Compound	Space group	System	Theory	Remark	True stress at 30% elongation [GPa]
O₃SrTi	Pm3̄m	cubic perovskite structure, in tension along [100], other stresses relaxed	r2SCAN	in r2SCAN the structure is unstable, or nearly so, even before it's strained	24.0